Computed values

- bixbyite indium oxide, substitutional Se impurity at the O site, μ_tot(q = +5) = 1 μB, μ_tot(q = +4) = 0 μB: HISS (remark: it has rearranged away from the named sites; one charge is never the lowest (negative U); an unsure charge correction; the host also self-traps holes; such values missed their lab check) vertical photoionization energy for hole emission from charge state +5 1.68 eV
- vacuum-separated Hf0.5Zr0.5O2 (100) slab containing 6 cation planes and constructed from the non-centrosymmetric orthorhombic structure (space group Pca2_1), polar axis c, Hf and Zr in alternate planes, 1×2 cell, bare, doped with 1 Ce for Hf per 51 Å² cell, dopants in the second cation layer at the face with the lower vacuum level before doping: one-shot HSE06 on r2SCAN+rVV10 orbitals and geometries (remark: not checked against measurements) doping energy per Ce atom, fluorite CeO2 source and m-HfO2 sink 0.447 eV per Ce